Simulation summary

bare Mo(110), reaction Mo(PhEt)2 → C16H19Mo* + H* (by C-H scission; Mo(PhEt)2 = bis(ethylbenzene)molybdenum) at a full inhibitor layer of pyridine (bound by pyridine → C5H4N* + ½ H2; 4.6 per nm²), less one molecule per cell,, 1.54 nm² cell, gas at 10 Pa by transition-state theory on optB88-vdW//r2SCAN+rVV10 (remark: not checked against measurements; a spectator ligand has slipped on or left its metal; a structure isn't fully relaxed; assumes that the H is carried off; with estimated vibrations) => log10 of the net turnover frequency in s⁻¹ at 150 °C, neglecting competing reactions -10.6, log10 of the net turnover frequency in s⁻¹ at 250 °C, neglecting competing reactions -9.0, log10 of the net turnover frequency in s⁻¹ at 350 °C, neglecting competing reactions -7.9
reduced-density amorphous InGaZnO4 (ρ = 5.24 g cm⁻³), O atom (bonded to 1 In, 1 Ga and 1 Zn; 2.95 Å from the defect) at an O vacancy holding two H (charge 0; as two H on metals; the missing O was bonded to 2 Ga and 2 Zn; nearest metals Ga at 1.8 Å, Zn at 2.1 Å, Ga at 2.7 Å, Zn at 2.7 Å and Zn at 3.6 Å) by HSE06 on r2SCAN geometries (remark: such values missed their lab check; a learned potential made the glass; includes a lasting rearrangement of the glass) => C_Q (e²qQ/h) of ¹⁷O 4.95 MHz
α-cristobalite SiO2(101) with 4.9 single silanols per nm², band of the Si-O stretch of OH bonded to Si (mixed with the bend of OH bonded to Si; one mode per cell) at the reacting site after the step Hf-O-H* + SiH3(NiPr2) → Hf-O-SiH3* + HNiPr2 (earlier: HfCl4 binds at O-H and loses Cl as HCl, then H2O replaces the grafted group's Cl with OH, releasing HCl (three times)), 1.6 nm² cell by PBEsol (remark: the product may have lower forms) => mean bond length ⟨r⟩ of the stretching bonds 1.621 Å
the Σ17 (410)[001] symmetric tilt grain boundary in L12 Al3Sc by RPBE (remark: not checked against measurements) => grain boundary formation energy 0.767 J m-2
zinc-blende GeSi (F-43m), substitutional Sr on the Si site (Sr_Si) by r2SCAN => strontium Bader net charge at a total defect charge of +1 1.31 e, strontium Bader net charge at a total defect charge of 0 1.27 e, strontium Bader net charge at a total defect charge of -1 1.29 e, strontium Bader net charge at a total defect charge of -2 1.29 e
sapphire (alumina), Ge-vacancy pair (Ge_Al–V_Al), charge +1, spin 3/2, about C3 symmetry, nucleus: Al with 6 O at 1.84 to 1.99 Å, 1.87 Å from the atom with the most spin, mean of 3 alike by HSE06 (remark: a state with opposed spins is lower; the ground state is unsure; the isotropic part lacks core polarization) => smallest-magnitude principal value of the ²⁷Al hyperfine tensor -5.70 MHz, intermediate-magnitude principal value of the ²⁷Al hyperfine tensor -6.79 MHz, largest-magnitude principal value of the ²⁷Al hyperfine tensor -7.20 MHz
a-Si3N4 with 4.3 NH2/nm² and 4.3 NH/nm², full inhibitor layer of 2,2,6,6-tetramethyl-3,5-heptanedione (enol) (bound by Hthd + NH2* → C11H19O2* + NH3), grafting density 1.7 molecules/nm², 1.16 nm² simulation cell by r2SCAN+rVV10 (remark: this method missed its lab check on layers' densities and losses; one patch of a glass that a learned potential made; the slab has a lower form; this layer may not form) => mean reaction energy per molecule -0.47 eV, ΔE for re-adding the most weakly bound molecule to the layer -0.65 eV
monoclinic HfO2 (P21/c), C on O's site next to Si on Hf's site, charge +3, spin 1/2, on the O site with 3 Hf at a mean 2.08 Å, about C1 symmetry, nucleus: Hf with 7 O at 2.04 to 2.42 Å, 3.2 Å from the atom with the most spin by r2SCAN on HSE06 geometries (remark: the isotropic part lacks core polarization) => ¹⁷⁷Hf Fermi contact hyperfine interaction 42.7 MHz, ¹⁷⁷Hf dipolar HFC A_dip (A∥ = A_iso + 2A_dip) 2.57 MHz